Calculated properties

PbSiGe2 (space group P3m1) / PET-OMAD-S (machine-learned potential) (remark: without LO-TO splitting) / highest zone-center phonon frequency: 372 cm⁻¹